First-principles data

PBEsol run on Mn₃OF₅ in P-1, (001) plane strained biaxially by +1.5% (remark: not the ground state) finished: density of electronic states g(E) within roughly 0.4 eV on either side of the Fermi level = 0.182 states/eV per atom, near-E_F spin polarization = 99.87 %, largest on-site spin moment = 4.107 μ_B, strain energy E_s = 2.677 meV atom⁻¹, average in-plane stress (tensile positive) = 2.345 GPa
TPSS run on Ag₂Ni₃SbO₈ in R-3m finished: density of electronic states g(E) within roughly 0.4 eV on either side of the Fermi level = 0.390 states/eV per atom, near-E_F spin polarization = 87.52 %, largest on-site spin moment = 0.890 μ_B
PW91 run on CoNi₃Cu₈ in Pm-3m finished: density of electronic states g(E) within roughly 0.4 eV on either side of the Fermi level = 0.877 states/eV per atom, near-E_F spin polarization = -25.02 %, largest on-site spin moment = 1.621 μ_B
LDA run on Pd₂Se₃S in P2₁ finished: density of electronic states g(E) within roughly 0.4 eV on either side of the Fermi level = 0.268 states/eV per atom